1. In4N2SbAs in Pmm2, SL with (m, n) = (1, 1): LDA electronic density of states near the Fermi level (within about 0.4 eV) 0.279 states/eV per atom
2. Ta2NbCrP4 in Pmn21, SL with (m, n) = (2, 2): PBEsol electronic density of states near the Fermi level (within about 0.4 eV) 0.388 states/eV per atom
3. K2La2BiSb in Pmm2, SL with (m, n) = (2, 2): PBE electronic density of states near the Fermi level (within about 0.4 eV) 0.627 states/eV per atom
4. Cd4AsPCl2 in Pm, 2 + 2 superlattice: PBE electronic density of states near the Fermi level (within about 0.4 eV) 0.115 states/eV per atom
5. β-SrSi2: revPBE+D3(BJ) electronic density of states near the Fermi level (within about 0.4 eV) 0.303 states/eV per atom
6. Nb2CN in P4/nmm: r2SCAN electronic density of states near the Fermi level (within about 0.4 eV) 0.401 states/eV per atom
7. YNi2 in Fd-3m: rSCAN electronic density of states near the Fermi level (within about 0.4 eV) 0.617 states/eV per atom
8. C1b MnCoSb: PBE electronic density of states near the Fermi level (within about 0.4 eV) 0.637 states/eV per atom, spin polarization near the Fermi level 67.80 %, maximum spin magnetic moment on a single atom 3.184 Bohr magnetons